cobalt zinc germanide (Co2Zn2Ge) in P-3m1, No. 164, -0.8% strain applied along the [11-20] axis by HSE06 -> lowest ω_opt(Γ) (< 0 if imaginary) 118.4 cm-1
HfTaMg2 in P4/mmm by PBEsol -> lowest ω_opt(Γ) (< 0 if imaginary) 109.0 cm-1
In2Ga2As3Sb in R3m, No. 160 by PET-OMAD-S (machine-learned potential) -> lowest ω_opt(Γ) (< 0 if imaginary) 34.53 cm-1
Pt3CuAl2 intermetallic in P4/mmm, No. 123 by HSE06 -> lowest ω_opt(Γ) (< 0 if imaginary) 67.98 cm-1
10H-ZnS, under biaxial strain of -0.8% in the (0001) plane by PBEsol -> lowest ω_opt(Γ) (< 0 if imaginary) 27.13 cm-1, orientationally averaged electronic relative permittivity εr,∞ 6.085, long-wavelength index of refraction (isotropic average) 2.467, refractive index difference ne − no 0.020 [measured: unstrained ZnS (wurtzite, P63mc): size of the birefringence = 0.02; unstrained ZnS (zincblende, F-43m): electronic permittivity = 5.14; unstrained ZnS (β, F-43m): refractive index = 2.4]
InSiTe3 in P-31m, No. 162 by vdW-DF2 -> lowest ω_opt(Γ) (< 0 if imaginary) 30.63 cm-1
scheelite-type CaMoO4, ε_biax = +1% in the (110) plane, all other strains zero by PBEsol -> lowest ω_opt(Γ) (< 0 if imaginary) 104.1 cm-1
HgMn4S2Te3 in R3m, No. 160 by MACE-MPA-0 (machine-learned potential) (remark: not the ground state) -> lowest ω_opt(Γ) (< 0 if imaginary) 22.18 cm-1
Tl3OCl in C2/m by r2SCAN+rVV10 -> lowest ω_opt(Γ) (< 0 if imaginary) 22.71 cm-1
ScZr4In intermetallic in Cmmm, No. 65 by HSEsol -> lowest ω_opt(Γ) (< 0 if imaginary) 97.76 cm-1
CsRbGe2F6 in Pm by r2SCAN -> lowest ω_opt(Γ) (< 0 if imaginary) 39.64 cm-1
WPt5 intermetallic in P-62m, No. 189, P = 1.5 GPa by HSE06 -> lowest ω_opt(Γ) (< 0 if imaginary) 71.55 cm-1
stannite Cu2CdGeTe4, P = 1.5 GPa by r2SCAN -> lowest ω_opt(Γ) (< 0 if imaginary) 41.14 cm-1
magnesium tin sulfide (Mg2SnS3) in P-3m1, No. 164 by PBEsol -> lowest ω_opt(Γ) (< 0 if imaginary) 74.87 cm-1, orientationally averaged electronic relative permittivity εr,∞ 8.527, directionally averaged linear coefficient of thermal expansion (CTE) at 300 K 16.90 ppm/°C, in-plane (⊥ c) coefficient of linear thermal expansion at 300 K 13.04 ppm/°C, CTE ∥ c at 300 K 24.63 ppm/°C, mode-averaged Grüneisen parameter at T = 300 K 1.854
Zn2Cd3SSe4 in Imm2, No. 44, under biaxial strain of +1.5% in the (001) plane by HSE06 -> lowest ω_opt(Γ) (< 0 if imaginary) 41.71 cm-1
lead tin selenide (PbSn4Se5) in R-3m, No. 166 by PET-OMat-S (machine-learned potential) -> lowest ω_opt(Γ) (< 0 if imaginary) -29.73 cm-1